Computed values

crystal & space group & system & theory & remark & result \\
\hline
Al2GaP3 & P3m1 & Si_Al defect (site 2 of 2), substituted fraction x = 1/8 & GGA-PBE & - & length of lattice vector a 3.889 angstrom; c-axis length 9.453 angstrom; average distance from the impurity site to the 4 nearest atoms 2.317 angstrom; change in average atomic volume -1.081 % \\
ordered PdGe0.5Si0.5 & Pmma & (100) slab, 9.8 Å slab & GGA-PBEsol & doubtful: it includes the strain energy of another functional's geometry & specific surface energy 0.88 J/m² \\